Computed values

Calculations on Si on Ga's site next to interstitial O in InGaZnO4 (space group P2/m) (with its cations ordered, in its lowest form at each charge) with DFT-HSE06 (remark: the pair may not be bound; the supercell may bias an open shell's anisotropy; not checked against measurements) yield a transition level above the valence band top at a hydrostatic volume change of -1.5% (+2/+1) of 0.315 eV, a transition level above the valence band top at a hydrostatic volume change of +1.5% (+2/+1) of 0.493 eV, a transition level above the valence band top at -2% biaxial strain in the (001) plane (+2/+1) of 0.639 eV, a transition level above the valence band top at +2% biaxial strain in the (001) plane (+2/+1) of 0.217 eV, a transition level above the valence band top at -1% strain under uniaxial stress along [100] (+2/+1) of 0.438 eV and a transition level above the valence band top at +1% strain under uniaxial stress along [100] (+2/+1) of 0.369 eV.